Within LDA, cubic PtPb2 [Fm-3m] is found to have a calculated band gap Eg of 0.00 eV. Within r2SCAN, tetragonal Ta2Ge [I4/mmm] is found to have a DOS near EF (about ±0.2 eV) of 0.417 states/eV per atom and a ⟨vF⟩ of 5.777 10⁵ m/s. Within OFR2, tetragonal Zr2CuAs4 [P-4m2] (+1.5% (001) biaxial strain, out-of-plane dimension fixed) is found to have a DOS near EF (about ±0.2 eV) of 0.238 states/eV per atom. Within r2SCAN, HfTa3Ga2N2 [P3m1] is found to have a volume per atom of 14.0 Å³/atom.